Calculated properties

* Ti3VO7 [P1], random alloy: r2SCAN+U ΔH_mix -37.6 meV per atom, interaction parameter of mixing Ω_mix -0.551 eV per shared site, spin magnetisation per atom 0.27 μB per atom, crystallographic density Dx 4.36 g/cc, unit-cell volume increase over the Vegard value 0.1 %